Computed values

Sc3InN4 [C2/c] | PW91 (remark: doubtful: it includes the strain energy of another functional's geometry) | energy relative to the C2/m order with 42% unlike pairs: -0.517 meV/atom
Mg3ZnO4 [C2/c] | DFT-PBEsol (remark: doubtful: it includes the strain energy of another functional's geometry) | energy relative to the C2/m order with 42% unlike pairs: -0.011 meV/atom